Calculated properties

## CuFeCo10 [Cm]
GGA-PBEsol results
mean distance from the Fe site to its 12 nearest neighbours: 2.462 Å